- pseudomorphic Pd on Os(0001): PBEsol (remark: the same calculation in r2SCAN+rVV10 missed its lab check on wetting) formation energy per atom of monolayer 1 relative to the unstrained bulk metal (negative = wetting) -0.59 eV, energy cost per atom of growing monolayer 2 from strain-free bulk metal -0.05 eV, energy cost per atom of growing monolayer 3 from strain-free bulk metal 0.06 eV, areal energy cost of depositing the first monolayer from the bulk metal (negative if favorable) -1.46 J m⁻², adsorption energy per atom of the first monolayer, free-atom reference (positive = exothermic) 5.03 eV, energy per atom to bury the first monolayer beneath the top substrate layer 1.21 eV
- pseudomorphic Ti on clean TaC(100): RPBE (remark: the same calculation in r2SCAN+rVV10 missed its lab check on wetting) formation energy per atom of monolayer 1 relative to the unstrained bulk metal (negative = wetting) 0.04 eV, energy cost per atom of growing monolayer 2 from strain-free bulk metal -0.22 eV, energy cost per atom of growing monolayer 3 from strain-free bulk metal 0.15 eV, areal energy cost of depositing the first monolayer from the bulk metal (negative if favorable) 0.06 J m⁻², adsorption energy per atom of the first monolayer, free-atom reference (positive = exothermic) 4.77 eV
- Rh grown pseudomorphically on Ir(111): RPBE (remark: the same calculation in r2SCAN+rVV10 missed its lab check on wetting) formation energy per atom of monolayer 1 relative to the unstrained bulk metal (negative = wetting) -0.11 eV, energy cost per atom of growing monolayer 2 from strain-free bulk metal 0.00 eV, energy cost per atom of growing monolayer 3 from strain-free bulk metal 0.00 eV, areal energy cost of depositing the first monolayer from the bulk metal (negative if favorable) -0.27 J m⁻², adsorption energy per atom of the first monolayer, free-atom reference (positive = exothermic) 5.10 eV, energy per atom to bury the first monolayer beneath the top substrate layer 0.07 eV
- Ni grown pseudomorphically on Pd(110): RPBE (remark: the same calculation in r2SCAN+rVV10 missed its lab check on wetting; the program warned about an electronic state; the slab's magnetism may be an artefact) formation energy per atom of monolayer 1 relative to the unstrained bulk metal (negative = wetting) 0.20 eV, areal energy cost of depositing the first monolayer from the bulk metal (negative if favorable) 0.29 J m⁻², adsorption energy per atom of the first monolayer, free-atom reference (positive = exothermic) 3.93 eV
- Ta grown pseudomorphically on Hf(0001): r²SCAN+rVV10 (remark: this method missed its lab check on wetting; the slab's magnetism may be an artefact) formation energy per atom of monolayer 1 relative to the unstrained bulk metal (negative = wetting) 0.89 eV, energy cost per atom of growing monolayer 2 from strain-free bulk metal 0.16 eV, energy cost per atom of growing monolayer 3 from strain-free bulk metal 0.29 eV, areal energy cost of depositing the first monolayer from the bulk metal (negative if favorable) 1.63 J m⁻², adsorption energy per atom of the first monolayer, free-atom reference (positive = exothermic) 7.41 eV, energy per atom to bury the first monolayer beneath the top substrate layer -0.36 eV
- epitaxial W film lattice-matched in plane to single-layer WS<sub>2</sub>: PBEsol (remark: the same calculation in r2SCAN+rVV10 missed its lab check on wetting) formation energy per atom of monolayer 1 relative to the unstrained bulk metal (negative = wetting) 3.37 eV, energy cost per atom of growing monolayer 2 from strain-free bulk metal -0.17 eV, energy cost per atom of growing monolayer 3 from strain-free bulk metal 0.88 eV, areal energy cost of depositing the first monolayer from the bulk metal (negative if favorable) 6.30 J m⁻², adsorption energy per atom of the first monolayer, free-atom reference (positive = exothermic) 5.77 eV
- pseudomorphic Nb on monolayer WSe2: PBEsol (remark: the same calculation in r2SCAN+rVV10 missed its lab check on wetting) formation energy per atom of monolayer 1 relative to the unstrained bulk metal (negative = wetting) 2.55 eV, energy cost per atom of growing monolayer 2 from strain-free bulk metal -0.17 eV, energy cost per atom of growing monolayer 3 from strain-free bulk metal 0.25 eV, areal energy cost of depositing the first monolayer from the bulk metal (negative if favorable) 4.40 J m⁻²
- epitaxial Al film lattice-matched in plane to single-layer WS<sub>2</sub>: PBEsol (remark: the same calculation in r2SCAN+rVV10 missed its lab check on wetting) formation energy per atom of monolayer 1 relative to the unstrained bulk metal (negative = wetting) 1.08 eV, energy cost per atom of growing monolayer 2 from strain-free bulk metal 0.21 eV, energy cost per atom of growing monolayer 3 from strain-free bulk metal 0.06 eV, areal energy cost of depositing the first monolayer from the bulk metal (negative if favorable) 2.02 J m⁻², adsorption energy per atom of the first monolayer, free-atom reference (positive = exothermic) 2.73 eV
- epitaxial Ta film lattice-matched in plane to single-layer MoS<sub>2</sub>: r²SCAN+rVV10 (remark: this method missed its lab check on wetting) formation energy per atom of monolayer 1 relative to the unstrained bulk metal (negative = wetting) 1.94 eV, energy cost per atom of growing monolayer 2 from strain-free bulk metal 0.01 eV, energy cost per atom of growing monolayer 3 from strain-free bulk metal 0.16 eV, areal energy cost of depositing the first monolayer from the bulk metal (negative if favorable) 3.56 J m⁻², adsorption energy per atom of the first monolayer, free-atom reference (positive = exothermic) 6.37 eV
- Pd grown pseudomorphically on Ti(0001): r²SCAN+rVV10 (remark: this method missed its lab check on wetting; the slab's magnetism may be an artefact; this method wrongly makes the bulk metal magnetic) formation energy per atom of monolayer 1 relative to the unstrained bulk metal (negative = wetting) -1.18 eV, energy cost per atom of growing monolayer 2 from strain-free bulk metal 0.36 eV, energy cost per atom of growing monolayer 3 from strain-free bulk metal 0.16 eV, areal energy cost of depositing the first monolayer from the bulk metal (negative if favorable) -2.54 J m⁻²
- pseudomorphic Pd on V(110): rev-vdW-DF2 (remark: the same calculation in r2SCAN+rVV10 missed its lab check on wetting) formation energy per atom of monolayer 1 relative to the unstrained bulk metal (negative = wetting) -0.84 eV, energy cost per atom of growing monolayer 2 from strain-free bulk metal 0.17 eV, energy cost per atom of growing monolayer 3 from strain-free bulk metal 0.17 eV, areal energy cost of depositing the first monolayer from the bulk metal (negative if favorable) -2.14 J m⁻², adsorption energy per atom of the first monolayer, free-atom reference (positive = exothermic) 4.86 eV, energy per atom to bury the first monolayer beneath the top substrate layer 0.85 eV
- V grown pseudomorphically on Mg(0001): r²SCAN+rVV10 (remark: this method missed its lab check on wetting) formation energy per atom of monolayer 1 relative to the unstrained bulk metal (negative = wetting) 1.58 eV, energy cost per atom of growing monolayer 2 from strain-free bulk metal 0.09 eV, energy cost per atom of growing monolayer 3 from strain-free bulk metal 0.56 eV, areal energy cost of depositing the first monolayer from the bulk metal (negative if favorable) 2.89 J m⁻², adsorption energy per atom of the first monolayer, free-atom reference (positive = exothermic) 3.33 eV, energy per atom to bury the first monolayer beneath the top substrate layer -0.41 eV
- pseudomorphic Mo on bare TiN(100): rev-vdW-DF2 (remark: the same calculation in r2SCAN+rVV10 missed its lab check on wetting) formation energy per atom of monolayer 1 relative to the unstrained bulk metal (negative = wetting) 1.60 eV, energy cost per atom of growing monolayer 2 from strain-free bulk metal -0.21 eV, energy cost per atom of growing monolayer 3 from strain-free bulk metal 0.27 eV, areal energy cost of depositing the first monolayer from the bulk metal (negative if favorable) 2.88 J m⁻², adsorption energy per atom of the first monolayer, free-atom reference (positive = exothermic) 5.16 eV
- pseudomorphic Ag on bare TiN(100): RPBE (remark: the same calculation in r2SCAN+rVV10 missed its lab check on wetting) formation energy per atom of monolayer 1 relative to the unstrained bulk metal (negative = wetting) 0.48 eV, energy cost per atom of growing monolayer 2 from strain-free bulk metal 0.01 eV, energy cost per atom of growing monolayer 3 from strain-free bulk metal -0.05 eV, areal energy cost of depositing the first monolayer from the bulk metal (negative if favorable) 0.86 J m⁻², adsorption energy per atom of the first monolayer, free-atom reference (positive = exothermic) 1.54 eV
- Cu grown pseudomorphically on Rh(110): r²SCAN+rVV10 (remark: this method missed its lab check on wetting; the slab's magnetism may be an artefact) formation energy per atom of monolayer 1 relative to the unstrained bulk metal (negative = wetting) -0.34 eV, energy cost per atom of growing monolayer 2 from strain-free bulk metal -0.03 eV, energy cost per atom of growing monolayer 3 from strain-free bulk metal 0.07 eV, areal energy cost of depositing the first monolayer from the bulk metal (negative if favorable) -0.54 J m⁻², adsorption energy per atom of the first monolayer, free-atom reference (positive = exothermic) 4.48 eV, energy per atom to bury the first monolayer beneath the top substrate layer 0.53 eV
- pseudomorphic Ni on bare TiN(100): PBEsol (remark: the same calculation in r2SCAN+rVV10 missed its lab check on wetting) formation energy per atom of monolayer 1 relative to the unstrained bulk metal (negative = wetting) 1.17 eV, energy cost per atom of growing monolayer 2 from strain-free bulk metal 0.01 eV, energy cost per atom of growing monolayer 3 from strain-free bulk metal 0.00 eV, areal energy cost of depositing the first monolayer from the bulk metal (negative if favorable) 2.10 J m⁻², adsorption energy per atom of the first monolayer, free-atom reference (positive = exothermic) 4.29 eV